Calculated properties

A Cl atom (bonded to 3 Cu of the surface) of reacted MoOCl4 (split into Cl3MoO (on Cu) and Cl (on Cu)) on bare Cu(111) (coverage 1.14 per nm²) was studied in r2SCAN+rVV10 (remark: other products may be lower), where its shortest Cl–Cu bond length to the surface equals 2.31 Å, its maximum Cl–Cu bond distance to the substrate equals 2.40 Å and its vertical distance above the highest heavy atom of the adsorbate-free surface equals 1.9 Å.